Simulation summary

BaSrCa2Sb2O (Imm2, no. 44) was studied in HSE06, where its elastic Debye temperature equals 250.2 K.
Within BEEF-vdW, substitutional Pb on the Ta site (site 3 of 3) in Ta5W3 (P4/mmm, no. 123) (1 of 20 replaced) is found to have a density of states within about 0.4 eV of the Fermi level of 0.897 states/eV per atom.